Task: estimate the ωB97M-V//ωB97X-D3(BJ) result for the gas-phase protolysis TaHBr4 + H2 → TaH2Br3 + HBr (remark: this method missed its lab check on transition metals' reaction enthalpies).
Answer: enthalpy of reaction at 298 K 125.0 kJ mol⁻¹, reaction Gibbs free energy (T = 100 °C, p = 1 bar) 113.2 kJ mol⁻¹, reaction Gibbs free energy (T = 200 °C, p = 1 bar) 110.0 kJ mol⁻¹, reaction Gibbs free energy (T = 300 °C, p = 1 bar) 107.0 kJ mol⁻¹ and reaction Gibbs free energy (T = 400 °C, p = 1 bar) 104.0 kJ mol⁻¹

Q: What does DFT-HSE06 give for a C dangling bond (backed by three Si) with added F near the interface of SiO2 on 4H-SiC(11-20) (0.9 Å into the 4H-SiC from interface 2) (remark: one site in one model; the passivant doesn't stay bonded at the defect; the defect moves or rebonds away from this site; its depth differs with its charge)?
A: The total spin magnetization in charge state -1 is 1 μB, the shortest bond distance from the F atom, to a neighbouring Si, charge state -1 is 1.600 angstrom, the IAO charge of the F atom, charge state -1 is -0.55 e and the max. Hirshfeld spin per atom (C, q = -1) is 0.39 μB.

Task: estimate the LC-ωPBE result for a-Al2O3/a-SiO2 interface with a nearby oxygen vacancy (6.1 Å into the amorphous SiO2 from interface 1, total charge 0, reaction: among the atoms of Si-Si + a free H atom, a step that forms Si-H) (remark: one path at one site in one model; a more direct path may be much lower; not checked against measurements).
Answer: energy barrier from the initial state to the transition state 0.08 eV and E_a,rev 3.59 eV

Task: estimate the rev-vdW-DF2 result for Ti(cyclo[CCHCHCHCH])(N(CH3)2)3 adsorbed on Si/Ti-terminated C54-TiSi2(131) (axes a < b < c) (remark: an adsorbate's ring lies on the surface, and has nearly left its metal; some starts fell apart, so it may be short-lived).
Answer: net Bader charge of the adsorbate -0.77 e, work function change upon adsorption at one adsorbate per 1.84 nm² -0.67 eV and highest unscaled harmonic adsorbate frequency ω_max 3142 cm⁻¹

Task: estimate the PBEsol on HSE06 geometries result for Zn-site K in zinc oxide (charge 0, spin 1/2, about Cs symmetry, nucleus: Zn with 4 O at 1.96 to 1.99 Å, 3.34 Å from the atom with the most spin, mean of 2 alike) (remark: another electronic state than HSE06's).
Answer: Voronoi atomic spin population ρ 0.002 electrons

Task: estimate the HSE06 ΔSCF on r2SCAN geometries result for an O atom (neighbours Ga at 1.86 Å (which has 5 O), Ga at 1.88 Å (5 O), Zn at 1.94 Å (4 O), Zn at 2.45 Å (4 O); 2.51 Å from the defect) at interstitial H (charge -1; as H on metal; nearest metals Zn at 1.7 Å, Ga at 1.8 Å, Zn at 3.1 Å, Zn at 3.2 Å and Ga at 3.2 Å) in amorphous Ga-Zn oxide (Ga:Zn = 1:1) (remark: not checked against measurements; a learned potential made the glass; usually not the lowest form at this charge; without the cell's charged background, about 0.2 eV higher per unit of positive charge).
Answer: O 1s core-level binding energy shift relative to the O average in the defect-free film -0.84 eV

Task: estimate the r2SCAN+rVV10 result for a free-standing (011) film of 8 cation layers cut from polar orthorhombic (Pca21) Hf0.5Zr0.5O2 (polar axis c, Hf and Zr in alternate planes, with 3 HCl taken up on each face per 37 Å² cell) (remark: not checked against measurements; it may have no barrier to the lower form; only metastable).
Answer: polar displacement at the film centre normalised to bulk, projected on the bulk polarisation direction 46 %, magnitude of the in-plane cation off-centering relative to the anions at the slab center 0.136 angstrom and cation off-centering with respect to the anion sublattice in the middle of the film, toward the positive face 0.051 angstrom

Q: What does DFT-r2SCAN give for an O atom (bonded to 4 In at 2.07 to 2.41 Å) in amorphous In-Zn oxide (In:Zn = 5:1) (defect-free, quenched sample 5) (remark: such values missed their lab check; a learned potential made the glass; the sign means little, as η is near 1)?
A: The ¹⁷O quadrupolar coupling constant C_Q is 2.70 MHz and the quadrupolar asymmetry parameter η_Q is 0.94.

Task: estimate the DFT-HSE06 result for a Ga–Ga defect pair (GaAs–GaAs) in gallium arsenide (GaAs) (charge -1, spin 1/2, about C1 symmetry, nucleus: Ga with 3 As at 2.45 to 2.53 Å and 1 Ga at 2.54 Å, 2.54 Å from the atom with the most spin) (remark: sensitive to the k-mesh).
Answer: Voronoi atomic spin population ρ 0.046 electrons, site-projected net spin of s character (PAW sphere) 0.007 electrons, PAW-sphere p spin population of the atom 0.027 electrons and d contribution to the site's PAW-sphere spin magnetisation 0.005 electrons

Q: What does r2SCAN+rVV10 on rescaled rev-vdW-DF2 geometries give for H absorbed interstitially beneath the Si-terminated (10-11) surface of hexagonal MoSi2 (H adlayer at 9.8 at./nm² (7 at./cell), most weakly held atom buried at its energetically preferred site 2.15–4.3 Å down, rest of the layer still on the surface) (remark: the same calculation in rev-vdW-DF2 missed its lab check on pure metals)?
A: The energy relative to adsorbed H is 1.39 eV.

Task: estimate the rev-vdW-DF2 result for atomically adsorbed hydrogen on CH3-covered Mo3Si(110) (Si-terminated, initial CH3 coverage 7.4/nm²) (supercell area of 1.35 nm²) (remark: the layer rearranges into a lower form than its reference).
Answer: net Bader charge of the adsorbate -0.38 e, change in work function due to adsorption -0.01 eV and highest unscaled harmonic adsorbate frequency ω_max 1258 cm⁻¹

Q: What does LAK on r2SCAN geometries give for a Zn atom (bonded to 4 O; 2.65 Å from the defect) at an O vacancy (charge +2; the missing O was bonded to 5 Zn; nearest metals Zn at 2.3 Å, Zn at 2.3 Å, Zn at 2.4 Å, Zn at 2.6 Å and Zn at 2.7 Å) in amorphous ternary oxide containing gallium and zinc in a mole ratio of 1 to 5 (remark: such values missed their lab check; a learned potential made the glass; includes a lasting rearrangement of the glass)?
A: The C_Q(⁶⁷Zn) is 26.7 MHz.

Q: What does HSE06 (relaxed in HSE06) give for an O vacancy in amorphous In-Ga-Sn-Zn oxide (In:Ga:Sn:Zn = 2:1:1:2) (site-averaged, E_F at the CBM, relative to ½O2) (remark: a learned potential made the glass; not checked against measurements)?
A: The formation energy in charge state +2 is 2.81 eV.

Task: estimate the harmonic transition-state theory on optB88-vdW//rev-vdW-DF2 result for N2H4* + F* → NH2NH* + HF* on Ir(211) (12.8 F/nm² precoverage) (supercell area of 1.09 nm²) (remark: the same calculation in rev-vdW-DF2 missed its lab check on clean surfaces' barriers; the layer rearranges into a higher form than its reference, and a lower one may exist; an adsorbed state may be short-lived).
Answer: base-10 logarithm of the per-site reverse rate constant in s⁻¹ at 300 °C and unit coverages 6.1

Q: What does PBE0-D3(BJ)/SMD//B3LYP-D4 give for NH2O⁻ attack on GeH3-H in water leading to Ge–H cleavage (direct reaction in 1 M etchant without forming an adduct, 3 extra explicit solvent waters) (remark: this method missed its lab check)?
A: The free energy of the pre-reaction complex with respect to the isolated reactants at 25 °C is 22.4 kJ mol⁻¹, the ΔG(separated reactants → intermediate) at 25 °C, with the bond cleaved and a new substituent on the central atom is 114.5 kJ mol⁻¹, the ΔG‡(TS2, H transfer) measured from the separated reactants at 25 °C is 117.7 kJ mol⁻¹ and the product-complex free energy at 25 °C, referenced to the free reactants is 25.7 kJ mol⁻¹.

Q: What does r2SCAN-D4//ωB97X-D3(BJ) give for the reaction of IrCl3 with HCOOH to form Ir(HCOO)Cl2 and HCl in the gas phase (remark: the same calculation in ωB97M-V missed its lab check on transition metals' reaction enthalpies; strong spin-orbit coupling is left out)?
A: The enthalpy of reaction at 298 K is -30.0 kJ mol⁻¹.

Q: What does harmonic transition-state theory on r2SCAN+rVV10//rev-vdW-DF2 give for CH3CH(CH3)OH* → CH3CH(CH3)O* + H* on Rh(111) at a MeCp precoverage of 1.9 nm⁻² (supercell area of 1.57 nm²) (remark: the same calculation in rev-vdW-DF2 missed its lab check on clean surfaces' barriers; any barrier to entering the layer is left out; the slab's lower magnetic state isn't used; may be too fast, as any rise to the separated fragments isn't counted)?
A: The log10 of the reactive sticking coefficient at 300 °C, neglecting site blocking by the layer is -0.8.

Task: estimate the DFT-r2SCAN result for Cu-site K in amorphous Cu50Ta50 (averaged over sites) (remark: this method missed its lab check; a learned potential made the glass; some hops differ from the host atom's; only 1 site gave a value; sites were chosen for an easy hop of the host's atom).
Answer: relative activation energy for vacancy hopping vs Cu (barrier difference less binding) -0.78 eV

Task: estimate the LAK on r2SCAN geometries result for Be-doped cubic BN (F-43m) with 3.12% of the B sites substituted (2.7×10²¹ cm⁻³) (neutral dopants in a periodic supercell, undoped r2SCAN lattice parameters, without SOC) (remark: the same calculation in HSE06 missed its lab check).
Answer: calculated doping-induced band gap change between the host-like band edges -0.034 eV

Q: What does DFT-HSE06 give for a Pd dopant on an In site (PdIn) in indium phosphide (InP) (total magnetic moment 2 μB for q = -1 and 1 μB for q = -2) (remark: the spin is unsure; from an extrapolated curve; such barriers missed their lab check, and real ones can be far lower)?
A: The hole capture barrier E_b (classical, CCD, initial charge state q = -2) is 1.57 eV.

Q: What does r2SCAN+rVV10 give for the etch step *AlF2 + *O + HF(g) + HF(g) → *AlF2-F + *O-H + HF(g) (HF splitting its H-F bond over AlF2 and O, with a second HF as the proton's relay) on alpha-Al2O3(0001) bearing 5.1 terminal F/nm² and 5.1 bridging F/nm² after fluorination (cell area 1.37 nm²) (remark: not checked against measurements; a barrierless path may exist; a higher saddle may lie on the way; the molecule first splits at other atoms; the product isn't quite the equation's; the saddle covers only a later part of the step; the saddle covers only part of the step)?
A: The reverse energy barrier ΔE‡ relative to an intermediate is 0.28 eV.

Q: What does DFT-PBEsol give for dinickel silicide (Ni2Si) [Pnma, orthorhombic] (Co2Si-type cell with c > a > b, [001] shear loading on (010), otherwise stress-free)?
A: The Cauchy shear stress at 1.4% shear strain is 0.89 GPa, the Cauchy shear stress at 3.5% shear strain is 2.21 GPa, the Cauchy shear stress at 7% shear strain is 4.10 GPa, the Cauchy shear stress at 10.5% shear strain is 5.35 GPa, the Cauchy shear stress at 14% shear strain is 5.82 GPa and the Cauchy shear stress at 17.5% shear strain is 6.10 GPa.

Q: What does a mean-field microkinetic model on rev-vdW-DF2 (worse than guessing on published processes) give for thermal ALD of W on W(110) using WBr5 and SiH(CH3)3 (doses: 10 Pa for 2 s then 100 Pa for 10 s, with 5 s purges) (remark: this model missed its lab check; saturation is unsure, as dense layers rebuild the surface; no growth of W, with solid C favoured; that may be false, as this functional puts deposition too far uphill)?
A: The net growth per cycle (GPC) of W at 100 °C is 0.00 atoms/nm², the net growth per cycle (GPC) of W at 200 °C is 0.00 atoms/nm², the net growth per cycle (GPC) of W at 300 °C is 0.00 atoms/nm² and the net growth per cycle (GPC) of W at 400 °C is 0.00 atoms/nm².

Q: What does B2GP-PLYP-D3(BJ)//ωB97X-D3(BJ) give for the gas-phase dissociative ionization e⁻ + MgCp2(NH3) → MgCp2⁺ + NH3 + 2 e⁻ (remark: not checked against measurements)?
A: The E_th (thermochemical, 0 K) is 8.36 eV.

Q: What does HSE06 ΔSCF on r2SCAN geometries give for a vacancy–F defect pair (VO–FO) in zircon-type hafnium silicate (charge +3, atom: F with 2 Hf at 2.09 to 2.20 Å and 2 O at 2.40 to 2.53 Å, part of the defect) (remark: such values missed their lab check, which had only other elements)?
A: The F 1s core-level binding energy shift relative to substitutional F on the O site in charge state +1 is -2.63 eV.

Task: estimate the LAK on r2SCAN geometries result for a Zn atom (bonded to 4 O; 3.60 Å from the defect) at interstitial H (charge +1; as a hydroxyl; nearest metals In at 2.4 Å, Zn at 2.5 Å, In at 2.6 Å, In at 2.7 Å and In at 3.0 Å) in amorphous 5:1:6 indium-gallium-zinc oxide (remark: such values missed their lab check; a learned potential made the glass).
Answer: C_Q(⁶⁷Zn) -22.9 MHz

Q: What does r2SCAN+rVV10 give for the reaction AlCl3(g) + H* → AlCl2* + HCl(g) (exchange with a surface group; the molecule's Cl atom bonds to the surface group's H atom, and the rest of the molecule stays on the surface) at a surface N adatom on H-covered InN(0001)-2×2 with N adatoms (1.30 nm² cell) (remark: not checked against measurements)?
A: The ΔE_ads before reaction (negative if bound) is -3.29 eV, the E(separated products) − E(separated reactants) is 0.22 eV, the reaction energy excluding product desorption (separated reactants to adsorbed products) is -0.24 eV and the E_des of the gaseous product is 0.46 eV.

Task: estimate the ωB97X-D3(BJ) result for the gas-phase protolysis SiCl2(NH2)2 + NH3 → SiCl(NH2)3 + HCl.
Answer: length of the reacting Si–Cl bond in the first reactant 2.05 angstrom, Mayer bond order of the first reactant's reacting silicon–chlorine bond 1.16, first reactant's Hirshfeld charge on silicon 0.42 e, d(H–N) of the reacting bond in the second reactant 1.01 angstrom and Mayer bond order (MBO) of the reactive H–N bond in the second reactant 1.00

Q: What does HISS give for N on Ge's site next to Sn on Ge's site in diamond-cubic Ge [Fd-3m] (net spin 0 μB at charge +1 and 1 μB at charge 0) (remark: such values missed their lab check)?
A: The vertical optical emission energy, conduction band to defect, charge +1 before capture is 0.44 eV, the vertical absorption energy for exciting an electron from the defect at charge 0 to the conduction band is 0.51 eV, the vertical emission energy for radiative hole capture at charge state 0 is 0.55 eV and the E_opt (vertical), hole photoionization to the valence band from charge +1 is 0.62 eV.

Task: estimate the r2SCAN with a full core hole result for an O atom (of a hydroxyl; neighbours In at 2.26 Å (which has 6 O), In at 2.32 Å (6 O); H at 0.973 Å; 0.97 Å from the defect) at interstitial H (charge +1; as a hydroxyl; nearest metals In at 2.5 Å, Ga at 2.6 Å, In at 2.6 Å, Ga at 2.8 Å and In at 2.8 Å) in amorphous In-Ga oxide (In:Ga = 2:1) (1 eV broadening, energy scale calibrated to ZnO's measured peak) (remark: such values missed their lab check; a learned potential made the glass).
Answer: O K-edge absorption onset at a cross section of 0.25 Mb 533.02 eV, centroid energy of the O K-edge absorption spectrum between 528 and 548 eV 538.82 eV, O K-edge XANES peak energy (peak 1 of 2) 535.7 eV and hν at the 2nd of 2 O K-edge absorption maxima 539.5 eV

Q: What does r2SCAN+rVV10 give for the band of the N-H stretch of hydrogen-bonded NH2 bonded to Hf and Si (the lower in wavenumber of 2 such; one mode per cell) at the reacting site after the step N-HfCl(NH2)2* + NH3 → N-Hf(NH2)3* + HCl (earlier: HfCl4 binds at N-H and loses Cl as HCl, then NH3 replaces the grafted group's Cl with NH2, releasing HCl (twice)) on β-Si3N4(0001) with 6.0 NH2 and 6.0 NH per nm² (1.5 nm² cell) (remark: such values missed their lab check in r2SCAN+rVV10; the product may have lower forms)?
A: The ω_harm is 3259 cm⁻¹ and the harmonic band position after H → D exchange is 2368 cm⁻¹.

Task: estimate the r2SCAN+rVV10 result for the reaction OH* → O* + H* (ligand's decomposition on a metal; following H2O → OH* + H) on bare Ta(110) (1.23 nm² cell).
Answer: TS bond length of the O–H bond that is cleaved 1.15 angstrom and lower limit of the transition-state imaginary frequency 1075 cm⁻¹